compound	case	method	distance from the B atom to its nearest neighbour, Y (charge -4) [Å]	displacement of the B atom from the lattice site (charge -4) [Å]
rhombohedral YOF	B replacing F	DD-RSH-CAM	2.23	0.01